First-principles data

Formula	Space group	Case	Method	Remark	Result	observed
RuMnSr₂O₆	I4/m, no. 87	-	r2SCAN	-	volume 11.8 Å³/atom	-
Ga3SiCN3	Pm	-	HSE06	-	calculated band gap 3.89 eV	-
Cu₅Ge	P6̄2m, no. 189	-	r2SCAN, from the optical spectrum	-	plasma energy of the free electrons 7.26 eV	-
PrNbO4	C2/c	-	HSE06	-	formation energy -3.22 eV/atom	-
KNaMnO2	C2/m	-	r2SCAN+U	-	calculated band gap 0.80 eV	-
SnSi₂Te₆	C2/c, no. 15	temperature: 600, bands: hse06, carriers: holes, doping: 19	AMSET without the carriers' screening of phonons (r2SCAN's bands fitted to HSE06's, without spin-orbit coupling)	-	Seebeck coefficient with 10¹⁹ holes per cm³ at 600 K by AMSET 388 μV/K; peak power factor with holes at 600 K by AMSET 6.2 μW/(cm K²); peak power factor with holes at 600 K by AMSET along the best axis 8.9 μW/(cm K²); ratio of the best axis's peak power factor with holes at 600 K by AMSET to the worst axis's at that doping 1.8; peak figure of merit with holes at 600 K for an assumed lattice 0.32	-
GaFeMn	Pnma, no. 62	-	r2SCAN	-	formation energy -0.16 eV/atom	-
ZnBeGe₂Sb₄	I4̄2m, no. 121	-	HSE06	-	calculated band gap 0.00 eV	-
Pd₂Lu₇Te₂	Imm2, no. 44	-	r2SCAN+rVV10	-	formation energy -0.89 eV/atom	-
LiNbO3-type SnZnO₃	R3c, no. 161	-	the Bethe-Salpeter equation (on r2SCAN's bands)	-	binding energy of the lowest singlet exciton by the Bethe-Salpeter equation 0.180 eV; separation of the lowest singlet from the first that isn't dark 180 meV	-
BiCdAs	R3m, no. 160	-	r2SCAN+rVV10	-	volume 26.0 Å³/atom	-
MgTe	F4̄3m, no. 216	-	r2SCAN, quasi-harmonic to first order	-	mean linear thermal expansion at 300 K by r2SCAN 6.0 10⁻⁶/K; mean linear thermal expansion from 300 to 1000 K by r2SCAN 6.6 10⁻⁶/K; mean Grüneisen parameter at 300 K by r2SCAN 0.58; thermal pressure coefficient at 300 K by r2SCAN 0.67 MPa/K	-
BaMo₂O₁₂P₂	P2₁/c, no. 14	-	r2SCAN	-	formation energy -2.46 eV/atom	-
TaHf₄ScGe₄ (110)	P4/m, no. 83	-	r2SCAN	-	work function 4.18 eV	-
Hf₃SiO₈	P4̄3m, no. 215	-	r2SCAN+rVV10	-	formation energy -3.63 eV/atom	-
Mn2AlCr3S8	R-3m	-	r2SCAN	-	density 3.53 g/cm³; energy above competing phases -2 meV/atom; cohesive energy 4.30 eV/atom	-
Ni₄MgLi₃O₈	R3̄m, no. 166	-	r2SCAN	-	bulk modulus 160 GPa	-
scheelite-type MoCaO₄	-	-	Boltzmann equation in the hybrid HSE06	-	share of the lattice thermal conductivity that is tunnelling between modes at 300 K by the Boltzmann equation in HSE06 12.94 %; ratio of the best direction's lattice thermal conductivity to the worst's at 300 K by the Boltzmann equation in HSE06 1.12; lattice thermal conductivity in its worst direction at 300 K by the Boltzmann equation in HSE06 2.67 W/(m K); mean width of the phonons, as a share of their frequency, at 300 K by the Boltzmann equation in HSE06 2.78 %; mean lattice thermal conductivity in HSE06 at 300 K 2.89 W/(m K)	thermal conductivity = 0.04 W/(cm K) (scheelite, single crystal)
Al₂Ni₄Ti₃	P3̄m1, no. 164	-	r2SCAN	-	phonon-limited resistivity at 300 K 125.5 μΩ cm	-
defect chalcopyrite Ga₂ZnTe₄	-	-	Boltzmann equation in the hybrid HSE06	-	share of the lattice thermal conductivity that is tunnelling between modes at 300 K by the Boltzmann equation in HSE06 0.77 %; ratio of the best direction's lattice thermal conductivity to the worst's at 300 K by the Boltzmann equation in HSE06 1.23; lattice thermal conductivity in its worst direction at 300 K by the Boltzmann equation in HSE06 4.88 W/(m K); mean width of the phonons, as a share of their frequency, in HSE06 at 300 K 0.8 %; mean lattice thermal conductivity at 300 K by the Boltzmann equation in HSE06 5.25 W/(m K)	-
HfRhSr₂O₆ (112̄)	P2₁/c, no. 14	-	r2SCAN	-	work function 5.21 eV	-
Tm₂CaTe₄	P2/m, no. 10	-	HSE06	4f levels left out	calculated least direct gap 1.28 eV	-
CaPd6Sn4	R-3m	-	r2SCAN+rVV10, with independent particles	-	film's extinction coefficient k at 365 nm 2.23; film's refractive index n at 365 nm 1.83	-
AlScO₃ perovskite (010)	Pnma, no. 62	-	r2SCAN	-	surface energy 1.82 J/m2	-